Within PBE+D3(BJ), ScAgBr4 in #10 (-2.4% [001] uniaxial strain, lateral dimensions fixed) is found to have a theoretical VBM–CBM gap of 1.33 eV.

V6AlSiC4 in #187 was studied in DFT (PBEsol), where its near-Fermi-level density of states (DOS, window half-width ≈ 0.4 eV) equals 0.554 states/eV per atom.

Within PET-OMAD-S (machine-learned potential), HfZr2TaO8 in #115 is found to have an average volume per atom of 10.8 Å³/atom.

MgZnO2 in #115 was studied in DFT (PBE) (remark: without LO-TO splitting), where its highest optical phonon frequency at Γ equals 516 cm^-1.

Within DFT (PBEsol), ZrTaNb2N4 in #166 is found to have an average volume per atom of 10.8 Å³/atom.

C54 TiSi2 (+2% (001) biaxial strain, out-of-plane dimension fixed) was studied in DFT-LDA, where its near-Fermi-level density of states (DOS, window half-width ≈ 0.2 eV) equals 0.363 states/eV per atom and its avg. in-plane stress (+ = tension) equals 6.599 GPa.

MnP-type FeP (+3.38% shear deformation between [010] and [001]) was studied in DFT (PBEsol), where its magnetic moment equals 0.00 μB per atom.

Within DFT (PBEsol), EuSn3 in #221 (remark: not the ground state) is found to have a magnetic moment of 1.70 μB per atom.

Within DFT (PBEsol), In2PAs in #115 (+2.25% (001) biaxial strain, out-of-plane dimension fixed) is found to have a strain energy per atom of 9.521 meV atom⁻¹ and an avg. in-plane stress (+ = tension) of 2.712 GPa.

MgHfO3 in P4mm was studied in B3LYP, where its theoretical smallest direct gap equals 4.404 eV.

MgZnW2O8 in #3 was studied in RPBE, where its theoretical smallest direct gap equals 3.231 eV.

Within PET-OMat-S (machine-learned potential), CdZn2Te3 in P63mc is found to have a shear modulus (VRH average) of 17.97 GPa, a polycrystalline Young's modulus (Hill) of 46.73 GPa, an elastic stiffness coefficient c11 of 62.85 GPa, an elastic stiffness coefficient c12 of 29.59 GPa, an elastic stiffness coefficient c13 of 22.36 GPa and an elastic stiffness coefficient c33 of 77.19 GPa.